## RuO4-adsorbed hydroxylated m-HfO2 (-111) surface, 2.3 bridging and 2.3 terminal OH groups/nm², undissociated, 0.76 molecules/nm²
rev-vdW-DF2//r2SCAN+rVV10 results
remark: not checked against measurements
adsorption energy (negative if bound): -1.07 eV

## PH3 adsorbed on the clean Mo(110) surface, undissociated, 0.89 molecules/nm²
rev-vdW-DF2 results
remark: the same calculation in r2SCAN+rVV10 missed its lab check; at best metastable, as a reacted form is lower in r2SCAN+rVV10
adsorption energy (negative if bound): -0.45 eV